[HSE06] ZrGeP4 (space group I4/mcm): calculated bandgap = 0.00 eV
[r2SCAN] PbTiO3 (space group R3m): crystallographic density Dx = 8.03 g cm⁻³, E_coh = 5.74 eV per atom [expt.: PbTiO3 (macedonite, tetragonal, P4mm): density = 7.82 g/cm³ (natural mineral)]
[r2SCAN+rVV10] Tl2Nb3S6 (space group R32): E_f = -1.16 eV per atom
[r2SCAN+rVV10] Y3MgN (space group Imma): crystallographic density Dx = 4.41 g cm⁻³, E_hull (compound itself excluded from the hull) = 3 meV atom⁻¹, E_coh = 4.78 eV per atom, N(EF) = 0.51 per eV per atom
[r2SCAN+rVV10] NbBr3 (space group P6_3/mcm): calculated bandgap = 0.32 eV
[r2SCAN+rVV10] Sr2P2S6 (space group P2_1/c): largest Brillouin scattering figure of merit n⁷p²/ρv = 1069.9 10⁻⁹ m² s/kg, pressure dependence of the mean index of refraction d⟨n⟩/dP = 30.72 10⁻³ per GPa, largest stress-optical coefficient = 17.83 per TPa, maximum acousto-optic figure of merit M2 for longitudinal waves = 38.8 10⁻¹⁵ s³/kg
[HSE06] NaLiSO4 (space group I-4): calculated bandgap = 7.74 eV
[r2SCAN] Rb2As3 (space group Fmmm): atomic volume = 35.8 Å³/atom
[r2SCAN+rVV10] NiSi5P4 (space group I-4) (remark: without LO-TO splitting): highest Γ-point phonon frequency = 515 cm^-1
[HSE06] Li4CoAl3O8 (space group R-3m): calculated bandgap = 4.77 eV
[r2SCAN+rVV10] Na2PtP (space group Cmcm): α_sol (flat surface) = 67 %, quasi-static Q_LSPR (−ε1/ε2) at 633 nm = 0.00, reflectance R at λ = 633 nm = 36 %
[a calculation of effective masses (r2SCAN on HSE06's structure, without spin-orbit coupling)] Mg3TeO6 (space group R3): average hole effective mass = 7.36 mₑ, electron effective mass for density of states calculations = 0.46 mₑ, m*e along the lightest axis = 0.46 mₑ, heaviest principal electron mass = 0.48 mₑ, energy separation to the next conduction band at the CBM = 4.57 eV, valence-band DOS effective mass = 17.48 mₑ